cubic MnPd7 [Fm-3m]
functional: DFT (r2SCAN)
remark: not the ground state
density of states within about 0.4 eV of the Fermi level: 0.920 states/eV per atom
spin polarisation near the Fermi level: -29.96 %
largest spin moment on one atom: 4.212 μB

trigonal V3WAl2C2 [P3m1], neutral W_Al (next to 6 Al and 6 V), supercell size: 32 atoms
functional: DFT (r2SCAN)
density of states within about 0.4 eV of the Fermi level: 0.554 states/eV per atom

half-Heusler TiNiSb, Pt_Ni, on 1 of 8 sublattice sites
functional: TM
density of states within about 0.4 eV of the Fermi level: 1.156 states/eV per atom

tetragonal ZrTiIr2Co2Zn2 [P-4m2], Na_Zr, on 1 of 4 sublattice sites
functional: DFT-PBEsol
density of states within about 0.4 eV of the Fermi level: 0.535 states/eV per atom

orthorhombic LaCoC2 [Amm2], Rh_Co, on 1 of 8 sublattice sites
functional: r2SCAN+rVV10
density of states within about 0.4 eV of the Fermi level: 0.379 states/eV per atom

orthorhombic Zr3IrN [Cmcm], Hf_Zr (15-fold site), on 1 of 18 sublattice sites
functional: DFT-PBEsol
density of states within about 0.4 eV of the Fermi level: 0.613 states/eV per atom

rhombohedral Mo3S3I [R-3]
functional: DFT (LDA)
density of states within about 0.4 eV of the Fermi level: 0.577 states/eV per atom

tetragonal Ba2Pt3PdGe4 [P-4m2]
functional: DFT-PBEsol
density of states within about 0.4 eV of the Fermi level: 0.539 states/eV per atom

tetragonal Zr4Ti7VMo4 [I4mm], pair in the close arrangement
functional: r2SCAN+D3(BJ)-ATM+SOC
density of states within about 0.4 eV of the Fermi level: 1.376 states/eV per atom

triclinic TaMo3Se7Te [P1], P_Se (site 1 of 7), on 1 of 14 sublattice sites
functional: optB88-vdW
density of states within about 0.4 eV of the Fermi level: 0.415 states/eV per atom

monoclinic Au2Ag3 [C2/m]
functional: DFT (r2SCAN)
remark: doubtful: the k-mesh, or the interpolation on it, may be too coarse
density of states within about 0.4 eV of the Fermi level: 0.251 states/eV per atom

MnFe3 [P63/mmc], Ru substituting for Fe, 1 in 18
functional: DFT-PBEsol
remark: doubtful
density of states within about 0.4 eV of the Fermi level: 1.057 states/eV per atom
spin polarisation near the Fermi level: -10.15 %
net spin moment of the cell: 2.574 μB
largest spin moment on one atom: 1.178 μB

tetragonal HfIrRh2 [P4/mmm], Pt_Rh, on 1 of 16 sublattice sites
functional: r2SCAN+rVV10
density of states within about 0.4 eV of the Fermi level: 0.758 states/eV per atom

tetragonal BaAuAl6 [P4/mmm], neutral Au_Al (5-fold site), supercell size: 32 atoms
functional: DFT-PBEsol
density of states within about 0.4 eV of the Fermi level: 0.271 states/eV per atom

monoclinic MgLa2MoO6 [C2/m], Au_Mg, on 1 of 4 sublattice sites
functional: hybrid DFT (HSE06)
density of states within about 0.4 eV of the Fermi level: 0.066 states/eV per atom
spin polarisation near the Fermi level: 100 %
net spin moment of the cell: 7 μB
largest spin moment on one atom: 1.120 μB

trigonal Ti4V2C3N3 [P3m1]
functional: WC
density of states within about 0.4 eV of the Fermi level: 0.440 states/eV per atom

tetragonal YSc2Al [P4mm], In_Al, on 1 of 8 sublattice sites
functional: hybrid DFT (HSE06)
density of states within about 0.4 eV of the Fermi level: 0.935 states/eV per atom

cubic TaIr7 [Fm-3m], neutral Ta_Ir (next to 12 Ir), supercell size: 32 atoms
functional: DFT (r2SCAN)
density of states within about 0.4 eV of the Fermi level: 0.711 states/eV per atom

Fe5Si3 [P63/mcm], V substituting for Fe (8-fold site), 1 in 20
functional: DFT (r2SCAN)
density of states within about 0.4 eV of the Fermi level: 0.686 states/eV per atom
spin polarisation near the Fermi level: -56.27 %
net spin moment of the cell: 36.73 μB
largest spin moment on one atom: 2.405 μB

monoclinic Sc3ZrO6 [P21/m]
functional: hybrid DFT (HSE06)
density of states within about 0.4 eV of the Fermi level: 0.046 states/eV per atom

orthorhombic PdSi2P3 [Imm2], S_P (next to 2 Pd and 2 Si), on 1 of 15 sublattice sites
functional: hybrid DFT (HSE06)
remark: doubtful: the average over energy may be far from the value at the Fermi level itself, and can even change the other way
density of states within about 0.4 eV of the Fermi level: 0.071 states/eV per atom

trigonal HfZr3C2S2 [P3m1], Se_S (next to 3 Hf and 3 Zr), on 1 of 8 sublattice sites
functional: BEEF-vdW
density of states within about 0.4 eV of the Fermi level: 0.237 states/eV per atom

orthorhombic MgYPd [Pnma]
functional: DFT-PBEsol
density of states within about 0.4 eV of the Fermi level: 0.632 states/eV per atom
shear modulus (Hill average): 25.70 GPa
Young's modulus (Hill average): 69.41 GPa
Poisson's ratio (Hill average): 0.350
longitudinal speed of sound in a polycrystal: 4.395 km/s
transverse speed of sound in a polycrystal: 2.109 km/s

trigonal Rh2Pd [P-3m1], Zn_Pd, on 1 of 9 sublattice sites
functional: hybrid DFT (HSE06)
density of states within about 0.4 eV of the Fermi level: 0.978 states/eV per atom